First-principles data

Cu2PuSi2 in I4/mmm, tetragonal | DFT (r2SCAN) | volume 15.9 Å^3/atom